compound; symmetry; case; method; change in cell volume [%]
Al3In3N4P2; #156; at 3 GPa; r²SCAN; -2.344
AlB5P6; P-62m; at 4 GPa; PBE+D3(BJ); -9.671
Ti2CO2; I-4m2; at 6 GPa; GGA-PBEsol; -8.833
CdZnTe2; #115; at 4.5 GPa; r²SCAN; -7.959
SnGePb4; P3m1; at 1.5 GPa; r²SCAN; -3.913
WTiGe; #189; at 3 GPa; r²SCAN; -1.492
GaAlP2; P3m1; at 2 GPa; GGA-PBE; -2.354
BaTaTe3; P63/mmc; at 1.5 GPa; GGA-PBEsol; -3.053
VRuLa2O6; #123; at 2.5 GPa; GGA-PBE; -1.312
In2CuCo; #187; at 9 GPa; GGA-PBEsol; -7.256
NiCo4Rh; #156; at 2 GPa; GGA-PBEsol; -0.815
Hf2ScNaO6; #25; at 1.5 GPa; GGA-PBEsol; -1.041
TiZrBa2O6; #123; at 16 GPa; GGA-PBEsol; -7.569
Ti3Co3GeSi2; P-62m; at 12 GPa; GGA-PBEsol; -5.309
Ag2Nb2O3Se3; R3; at 4 GPa; GGA-PBE; -5.493
SbAgSn2Al2; #187; at 1.5 GPa; GGA-PBE; -2.513
GaInSbCl; #156; at 1 GPa; rev-vdW-DF2; -8.238
ZrTi4Nb3N8; R3m; at 10 GPa; r²SCAN; -3.089
Ga2Cd2O5; #164; at 2 GPa; rev-vdW-DF2; -2.415
Al2Cu5Pt; #166; at 4 GPa; r²SCAN; -2.243
SnCuAg2; #156; at 2 GPa; r²SCAN; -2.403
Ga2Ti2CeSb; #99; at 0.5 GPa; GGA-PBE; -0.788
WPCl; #187; at 2 GPa; PBE+D3(BJ); -2.841
Co2Ir; #156; at 6 GPa; GGA-PBE; -2.352
PtCdH6; #148; at 6 GPa; GGA-PBEsol; -11.63
Al5YN6; #164; at 8 GPa; r²SCAN; -3.029
Ta2NaKS6; #123; at 4 GPa; GGA-PBEsol; -3.989
BaCuZrO4; I4mm; at 4 GPa; GGA-PBEsol; -2.587
L10 ZnPt; -; at 9 GPa; GGA-PBE; -4.491
ScNaO2; #141; at 3 GPa; GGA-PBEsol; -2.325
Sn2STe; #123; at 2 GPa; GGA-PBE; -4.232
Pt2Al3; P-3m1; at 5 GPa; r²SCAN; -2.726